DFT-r2SCAN gives cubic zirconium nitride [Fm3̄m] (in shear on (110) along [001], other stresses relaxed) (remark: past the first instability in r2SCAN) a length of the most stretched Zr–N bond at 35% shear strain of 2.380 angstrom, a length of the most stretched Zr–N bond at 38.5% shear strain of 2.407 angstrom, a length of the most stretched Zr–N bond at 42% shear strain of 2.440 angstrom and a length of the most stretched Zr–N bond at 43.8% shear strain of 2.459 angstrom.